Computed values

La2Hf2O7 in the amorphous state, reaction Hf-O + H2O → Hf-OH + H-O of one molecule with one Hf-O bond, at one 2.27 Å bond picked as typical, with the attacked Hf bonded to 6 O, and the leaving O to 2 Hf and 2 La at angles of 90°, 97° and 171° to the bond, before the molecule comes / r²SCAN+rVV10 (remark: a learned potential made the glass) / Bader charge of the attacked Hf 2.55 e / Bader charge of the leaving O -1.36 e
HfSiO4 in the amorphous state, reaction Hf-O + CH3OH → Hf-OCH3 + H-O of one molecule with one Hf-O bond, one representative 2.11 Å bond, the attacked hafnium having 6 O neighbours and the leaving O having 1 Si and 2 Hf neighbours at 92° and 135° from the bond, at the transition state / r²SCAN+rVV10 (remark: a learned potential made the glass; other bonds change too; the attacked bond doesn't fully break) / Bader charge of the attacked Hf 2.67 e / Bader charge of the leaving O -1.46 e / Bader charge of the molecule's O -1.27 e / Bader charge of the transferred H 0.67 e